Calculated properties

formula; symmetry; functional; result
Sr2FeTiO6; Fm-3m; r2SCAN+U; "reflectance dip wavelength 640 nm; reflectivity at the dip wavelength 6 %"
C24H32Cl4N8O2Pt; P-1, No. 2; r2SCAN+rVV10 shifted to the HSE06 gap; "refractive index at 589 nm for light polarized at 25° to a 1.77; n (λ = 589 nm, E at 32° to b) 1.82; refractive index at 589 nm for light polarized nearly perpendicular to the ab plane 1.98"
Rb2TaSeCl5; I4mm, No. 107; r2SCAN+rVV10; "electron DOS mass mde 3.9 m₀; Nc at 300 K 2e+20 cm⁻³; energy of the next conduction band above the lowest one 0.41 eV; hole effective mass mp* 1.5 m₀; density of states effective mass of holes 2.7 m₀; hole effective density of states (Nv) at 300 K 1.1e+20 cm⁻³"
ZrCoNiSn; F-43m, No. 216; r²SCAN; B0 151 GPa